1. Al2SbAs in P-4m2, Ta on Al's site, an ordered alloy: DD-RSH-CAM nearest-neighbour Ta–As distance, charge state +2 2.50 Å, magnitude of the Ta displacement from its lattice site for defect charge +2 0.11 Å, nearest-neighbour Ta–As distance, charge state +1 2.52 Å, magnitude of the Ta displacement from its lattice site for defect charge +1 0.18 Å, nearest-neighbour Ta–As distance, charge state 0 2.55 Å, magnitude of the Ta displacement from its lattice site for defect charge 0 0.12 Å